Simulation summary

formula & symmetry & functional & absorption of a small sphere in water (400 to 700 nm) [μm²/μm³] & absorption of a small sphere in water (700 to 1350 nm) [μm²/μm³] \\
\hline
LiFeAs & No. 129 & r2SCAN & 14 & 2.9 \\
YMg2Si2 & I4/mmm & r2SCAN & 18 & 6.8 \\
Sr2PtCu & P21/m & r2SCAN & 23 & 9.3 \\
SrRuO$_3$ & No. 194 & r2SCAN & 11 & 13 \\
ScRe$_2$O$_6$ & No. 14 & r2SCAN & 18 & 11 \\
Ba$_5$AgGa$_2$ & No. 140 & r2SCAN & 36 & 7.4 \\
Sr$_3$MgIr$_8$ & No. 160 & r2SCAN & 12 & 2.6 \\
Cu3Ag & Cmmm & r2SCAN & 31 & 0.75 \\
BaPd$_5$Ga$_2$ & No. 71 & r2SCAN & 15 & 5.3 \\
Ta$_6$MnAl & No. 200 & r2SCAN & 13 & 3.0 \\
MgPd3B & P4/mbm & r2SCAN & 19 & 5.3 \\
Mg$_6$AuZn & No. 139 & r2SCAN & 6.4 & 1.5 \\